Calculated properties

H-terminated Si(001)-(2×1), reaction SiCl4(g) + H* → SiCl3* + HCl(g) (exchange with a surface group; the two bonds swap partners) at a surface Si atom, slab model with a 2.36 nm² lateral cell; r2SCAN+rVV10; length of the newly formed Si-Si bond in the product: 2.32 angstrom